1. GaAlBSb$_{3}$ (C222$_{1}$, orthorhombic): PBEsol theoretical band gap E$_{g}$ 0.5 eV
2. YAgSe$_{2}$ (P3m1, trigonal): CAM-B3LYP theoretical band gap E$_{g}$ 5.3 eV
3. BaScSiF (P4/nmm), -1.5% biaxial strain in the (100) plane: optB88-vdW theoretical band gap E$_{g}$ 0.5 eV
4. BaHOI (P6$_{3}$mc, hexagonal): HSE06 theoretical band gap E$_{g}$ 4.9 eV
5. AgCd$_{2}$GaTe$_{4}$ (I$\bar{4}$2m, tetragonal): GW (G0W0@r2SCAN) theoretical band gap E$_{g}$ 1.5 eV
6. K$_{3}$GeSe$_{3}$ (C2/m, monoclinic), biaxially strained by -3.6% in the (010) plane: LDA theoretical band gap E$_{g}$ 2.0 eV
7. HfTa$_{4}$NbC$_{6}$ (P3m1, trigonal): optB86b-vdW theoretical band gap E$_{g}$ 0.0 eV
8. WNbSiGe (Pmm2): HSE06 theoretical band gap E$_{g}$ 0.0 eV
9. TaPd$_{3}$ (Pmmn, orthorhombic): HSE06 theoretical band gap E$_{g}$ 0.0 eV
10. Cu4Ni2Sn3Sb3 (R32): TM (remark: doubtful: the cell isn't fully relaxed) theoretical band gap E$_{g}$ 0.0 eV
11. Hg$_{3}$SeTe$_{2}$ (I$\bar{4}$m2, tetragonal): HISS+SOC (remark: doubtful: so small a gap may close between the k-points) theoretical band gap E$_{g}$ 0.1 eV
12. Ca$_{2}$NiPd (Immm, orthorhombic): HSE06 theoretical band gap E$_{g}$ 0.0 eV
13. Cd$_{3}$STe$_{2}$ (Imm2, orthorhombic), -3% biaxial strain in (001), no Poisson relaxation: rSCAN theoretical band gap E$_{g}$ 1.0 eV
14. Al$_{2}$NP (P3m1, trigonal), biaxially strained by +0.5% in the (0001) plane: BLYP (remark: doubtful: the gap is so narrow that the bands may be crossed or inverted) theoretical band gap E$_{g}$ 0.1 eV
15. BaAgGa (P4/nmm): HSEsol theoretical band gap E$_{g}$ 0.0 eV
16. La$_{4}$Ni$_{4}$As$_{2}$SbP (Imm2, orthorhombic): HSE06 theoretical band gap E$_{g}$ 0.0 eV
17. YSc3Al2N6 (P2/m): HISS theoretical band gap E$_{g}$ 2.0 eV
18. SnS2 (R-3m), +0.8% biaxial strain in the (0001) plane: HSE06+D3(BJ) theoretical band gap E$_{g}$ 2.1 eV; vs measured: unstrained SnS2 (berndtite, P-3m1): band gap = 2.1 eV
19. Sr$_{3}$NF$_{3}$ (P2$_{1}$/m, monoclinic): PBEsol+D3 theoretical band gap E$_{g}$ 1.8 eV
20. Ir$_{5}$Pt (Cmmm, orthorhombic), biaxially strained by +2% in the (001) plane: HSE06 theoretical band gap E$_{g}$ 0.0 eV
21. LiCN (R3m): GW (G0W0@r2SCAN) theoretical band gap E$_{g}$ 8.8 eV
22. KBa$_{2}$ReO$_{6}$ (Fm$\bar{3}$m, cubic): DSH theoretical band gap E$_{g}$ 4.2 eV
23. Pt$_{5}$InP (P4/mmm, tetragonal): HSEsol theoretical band gap E$_{g}$ 0.0 eV
24. CaYNi$_{2}$As$_{2}$ (P$\bar{3}$m1, trigonal): MS2 theoretical band gap E$_{g}$ 0.0 eV